With transition-state theory with Eckart tunneling on ωB97M-V//ωB97X-D3(BJ), we obtain for the gas-phase ligand exchange SiH2ClCH3 + SiH4 → SiH3Cl + SiH3CH3 (remark: not checked against measurements) a log10(k_∞/cm³ molecule⁻¹ s⁻¹) at 100 °C of -52.0, a log10(k_∞/cm³ molecule⁻¹ s⁻¹) at 200 °C of -43.9, a log10(k_∞/cm³ molecule⁻¹ s⁻¹) at 300 °C of -38.6 and a log10(k_∞/cm³ molecule⁻¹ s⁻¹) at 400 °C of -34.9.